DFT results

- Hg₂O₄Si (#70): DFT (r2SCAN) electronic permittivity by r2SCAN 4.09
- Al₇As₈BiGa₈P₈ (#1): DFT (r2SCAN) electronic permittivity by r2SCAN 10.56
- Cu₂GeS₂Te₂Zn (#5): DFT (r2SCAN) electronic permittivity by r2SCAN 11.56
- Ag₄CdGe₂S₇ (#9): DFT (r2SCAN) electronic permittivity by r2SCAN 6.63
- As₂O₈Sr₃ (#166): DFT (r2SCAN) electronic permittivity by r2SCAN 3.15
- GaIn₃P₄ (#215): DFT (r2SCAN) electronic permittivity by r2SCAN 9.71
- Se₄TeZn₅ (#119): DFT (r2SCAN) electronic permittivity by r2SCAN 6.75
- Na₂O₉Sn₄ (#165): DFT (r2SCAN) electronic permittivity by r2SCAN 3.83
- HfZr2N4 (Cmc21): DFT (r2SCAN) electronic permittivity by r2SCAN 11.10
- Ba₂O₅Y₂ (#12): DFT (r2SCAN) electronic permittivity by r2SCAN 3.91
- BeGeAs2 (I-42d): DFT (r2SCAN) electronic permittivity by r2SCAN 11.09
- Ca₄MgO₅ (#79): DFT (r2SCAN) electronic permittivity by r2SCAN 3.48
- Cu₃SSe₂TaTe (#8): DFT (r2SCAN) electronic permittivity by r2SCAN 7.31
- F₆K₂MgZn (#123): DFT (r2SCAN) electronic permittivity by r2SCAN 2.14
- Ag₂GeS₄Sr (#121): DFT (r2SCAN) electronic permittivity by r2SCAN 6.11
- KNdO₃Pd (#12): DFT (r2SCAN) electronic permittivity by r2SCAN 5.10
- spinel MgO₄Rh₂: DFT (r2SCAN) electronic permittivity by r2SCAN 6.06
- NaO₈P₂Sb (#12): DFT (r2SCAN) electronic permittivity by r2SCAN 2.77
- AlCuSeTe (#9): DFT (r2SCAN) electronic permittivity by r2SCAN 7.88
- Ga₂SnTe (#122): DFT (r2SCAN) electronic permittivity by r2SCAN 16.76
- Ba₄O₆Pt (#167): DFT (r2SCAN) electronic permittivity by r2SCAN 4.55
- Ag4CdSi2S7 (Cc): DFT (r2SCAN) electronic permittivity by r2SCAN 5.96
- Tl2TeS4 (C2/m): DFT (r2SCAN) electronic permittivity by r2SCAN 10.10
- LiMg₆O₈Sc (#123): DFT (r2SCAN) electronic permittivity by r2SCAN 3.29